{"formula": "(102̄) KVO₂(SeO₄)·H₂O surface", "sg": "No. 14", "xc": "DFT-r2SCAN", "surface energy γ [J/m2]": 0.29}
{"formula": "Al2SiTe", "sg": "I-42d", "xc": "r²SCAN's bands fitted to HSE06's (with spin-orbit coupling)", "band gap used in the calculation (HSE06 with spin-orbit coupling) [eV]": 1.45}
{"formula": "Rb2Mn3Br8", "sg": "R-3m", "xc": "r²SCAN+U+rVV10", "remark": "the magnetic order is undecided", "maximum local magnetic moment [Bohr magnetons]": 4.57, "saturation magnetisation μ_0M_s [T]": 0.41, "energy gain of the FM state over the most stable alternative spin configuration [meV per magnetic atom]": 0.0}
{"formula": "half-Heusler TiPdSn", "xc": "Boltzmann equation in r²SCAN", "proportion of κ_L due to wave-like phonon tunnelling at 300 K (Boltzmann equation, r2SCAN) [%]": 0.49, "ratio of maximum to minimum directional lattice thermal conductivity at 300 K from the Boltzmann transport equation with the r2SCAN functional": 1.00, "worst-direction phonon thermal conductivity k_ph at 300 K (Boltzmann transport, r2SCAN) [W/m-K]": 14.55, "r2SCAN average phonon linewidth-to-frequency ratio at 300 K [%]": 0.6, "BTE-calculated mean phonon thermal conductivity κ_ph at 300 K using the r²SCAN functional [W/m-K]": 14.55}